Computed values

DFT (r2SCAN) run on CoRuNi2Si2 (Pmn21) finished: magnetic moment per atom = 0.31 μB per atom
r²SCAN+rVV10 run on Ti5NbMo4Co2 (I4/mmm) finished: magnetic moment per atom = 0.06 μB per atom